DFT results

crystal	case	method	remark	ΔE_vac vs. the unmodified surface (referenced to the potential deep in the slab) [eV]
hydroxylated α-quartz SiO₂(0001) (9.7 geminal silanols/nm²) after adsorption of 2.8 HF/nm²	periodic surface cell, 1.44 nm² in area	HSE06//r²SCAN+rVV10	-	-0.03
Si(111), H-capped at every top Si atom, with F in place of 0.9 H per nm²	periodic surface cell, 1.15 nm² in area	RPBE//r²SCAN+rVV10	r2SCAN+rVV10 missed its lab check on level shifts	0.19